r2SCAN+rVV10 predicts that C14H12ClNO [Pc, no. 7] has a B/G of 1.83, a speed of sound (longitudinal) of 3.83 km s⁻¹, a v_t of 2.15 km s⁻¹, a mean acoustic wave velocity of 2.40 km s⁻¹, a Debye temperature of 336 K and a κ_ph,min of 1.0 W/(m·K).
DFT-r2SCAN gives YRhPtZn [F-43m, no. 216] an average Bader volume of Y of 12.8 Å3, an average Bader volume of Rh of 19.6 Å3, an average Bader volume of Pt of 22.7 Å3 and an average Bader volume of Zn of 13.0 Å3.